Calculated properties

With r2SCAN ΔSCF on r2SCAN+rVV10 geometries, we obtain for a surface Ir atom (bonded to 9 Ir, and to N of the adsorbate; 0.1 Å above the adsorbate-free surface's top heavy atom) beside reacted SiH2(NHtBu)2 (split into C8H20N2Si (on Ir) and 2 × H (on Ir)) on pristine iridium (111) substrate (surface coverage 0.63 nm⁻²) (remark: its lab check passed, but had no case like this; other products may be lower) a BE(Ir 4f7/2) relative to the Fermi edge with single-line experimental calibration of 60.63 eV, an Ir 4f7/2 BE shift from the substrate signal of -0.18 eV, an Ir 4f7/2 CLS in the initial-state approximation, relative to the substrate peak of -0.26 eV and a ΔBE_final(Ir 4f7/2) vs. substrate peak of 0.08 eV.